Calculated properties

Crystal  Symmetry  Case  Theory  Remark  Result
InGaO3  R-3  N on O's site  r2SCAN with HSE06 band edges  further charges may be stable  (2+/3+) charge transition level above the VBM 0.97 eV; (2+/3+) charge transition level below the CBM 2.45 eV; (0/2+) charge transition level above the VBM 1.45 eV; (0/2+) charge transition level below the CBM 1.97 eV; (−/0) charge transition level above the VBM 2.25 eV; (−/0) charge transition level below the CBM 1.16 eV
ordered Mg₀.₂₅Cd₀.₅Zn₀.₂₅Se  No. 82  Li_Mg  r2SCAN+rVV10 with HSE06 band edges  further charges may be stable  (−/+) charge transition level above the VBM 0.18 eV; (−/+) charge transition level below the CBM 2.04 eV
wurtzite ZnO  No. 186  Si_Zn-F_O associate  hybrid DFT (HSE06)  F_O–Si_Zn(+1) has rearranged away from the named sites; at or just beyond a band edge in HSE06  (+/3+) charge transition level above the VBM 2.63 eV; (+/3+) charge transition level below the CBM -0.10 eV
tetragonal LaOF  -  Co_La  DD-RSH-CAM  further charges may be stable  (4−/2−) charge transition level above the VBM 7.45 eV; (4−/2−) charge transition level below the CBM 0.60 eV